Task: estimate the HSE06 result for rhombohedral Tl3ScF6 (#148).
Answer: calculated min. direct gap 5.41 eV

Q: What does r²SCAN give for trigonal CuZrTe2 (#156)?
A: The mass per unit volume is 6.61 g/cm³, the atomization energy per atom is 4.11 eV per atom and the total DOS at the Fermi energy is 0.38 per eV per atom.

Q: What does PBEsol give for Li3PdGa (R3m)?
A: The mass per unit volume is 4.57 g/cm³ and the total DOS at the Fermi energy is 0.36 per eV per atom.

Task: estimate the r²SCAN result for orthorhombic K2Se3 (#36).
Answer: mh* along the heaviest direction 8.68 mₑ, separation ΔE between the top valence band and the next lower band at the hole band edge 0.25 eV, minimum energy separation to the next conduction band for states near the CBM 1.06 eV, minimum splitting between the top two valence bands near the VBM 0.10 eV, energy of the lowest opposite-spin conduction state above the conduction band minimum 0.00 eV and energy separation between the VBM and the opposite-spin valence band edge 0.00 eV

Q: What does r²SCAN, of the electrons alone give for triclinic ordered In0.5Ga0.5S (#2)?
A: The birefringence magnitude is 0.556 and the refractive index is 2.723.

Q: What does r²SCAN give for tetragonal IrGa3 (#136)?
A: The average volume per atom is 17.6 Å3/atom.

Q: What does r²SCAN give for LaSbO2Se (I4mm)?
A: The average volume per atom is 18.6 Å3/atom.

Task: estimate the r²SCAN+U result for 2H-CuCoO2.
Answer: net magnetic moment μ 0.00 μB/atom

Task: estimate the linear response in PBEsol result for rhombohedral SbSeS (#160).
Answer: EPC constant λ 1.06

Q: What does HSE06 give for orthorhombic RbNa2Nb3O9 (#26)?
A: The calculated Eg is 3.51 eV.

Q: What does r²SCAN+rVV10, for the best-conducting or the mean polarisation give for tetragonal CsCuICl2 (#140)?
A: The lowest plasmon energy for the most conductive or the average polarisation is 2.05 eV.

Task: estimate the vdW-DF3-opt2 result for HgAsO3 (P-31m).
Answer: E_form -1.04 eV per atom